Calculated properties

Ti6RuTeSe in No. 189
functional: DFT-PBEsol
formation energy from the elements: -0.59 eV atom⁻¹

FePdNi in Cmcm
functional: DFT-PBEsol
formation energy from the elements: -0.03 eV atom⁻¹

Ba3SrFe2O9 in No. 164
functional: WC
remark: doubtful: it includes the strain energy of another functional's geometry
formation energy from the elements: -2.31 eV atom⁻¹

TaMoW4 in No. 12
functional: DFT-r2SCAN
formation energy from the elements: -0.07 eV atom⁻¹

Ti3S2Te4 in No. 156
functional: HSE06+D3(BJ)
remark: doubtful: it includes the strain energy of another functional's geometry
formation energy from the elements: -1.04 eV atom⁻¹

La2Mn2Al2C in C2/m
functional: DFT-PBEsol
formation energy from the elements: -0.18 eV atom⁻¹

BaHgGe in P63/mmc
functional: DFT-PBEsol
formation energy from the elements: -0.58 eV atom⁻¹

Y2GeCl2 in No. 166
functional: PET-MAD-S 1.6 (machine-learned potential)
remark: doubtful: it includes the strain energy of another functional's geometry
formation energy from the elements: -1.94 eV atom⁻¹

MnFeSi2 in No. 225
functional: DFT-HSE06
remark: doubtful: it includes the strain energy of another functional's geometry
formation energy from the elements: 0.27 eV atom⁻¹

In2SbAl2P5 in No. 119
functional: MACE-MPA-0 (machine-learned potential)
formation energy from the elements: -0.25 eV atom⁻¹

Au2Ga2Se3S in No. 42
functional: DFT-r2SCAN
formation energy from the elements: -0.17 eV atom⁻¹

In2Pb3S3Te3 in No. 160
functional: MACE-MPA-0 (machine-learned potential)
remark: doubtful: it includes the strain energy of another functional's geometry
formation energy from the elements: -0.36 eV atom⁻¹